Simulation summary

La3Al4GaSnO14 in C2 by r2SCAN -> mixing enthalpy with respect to P321 La3Ga5SnO14 and P321 La3Al5SnO14 -0.814 meV atom⁻¹
La3AlGa4SnO14 in P3 by r²SCANh (remark: doubtful: it includes the strain energy of another functional's geometry) -> mixing enthalpy with respect to P321 La3Ga5SnO14 and P321 La3Al5SnO14 -1.527 meV atom⁻¹